DFT results

amorphous Al2O3 with 7.2 OH per nm², reaction C4H10O3P* + H* → C4H10 + HO3P* at a full inhibitor layer of butylphosphonic acid (bound by BuPO3H2 + OH* → PC4H10O3* + H2O; 5.4 per nm²), 1.11 nm² cell / transition-state theory on rev-vdW-DF2//r2SCAN+rVV10 (remark: r2SCAN+rVV10 missed its lab check on layers' densities and losses; a higher saddle may lie on the way; one patch of a glass that a learned potential made; other bonds change too; the slab has a lower form; with estimated vibrations) / 250 °C rate constant in the forward direction, as log10(k/s⁻¹) -18.6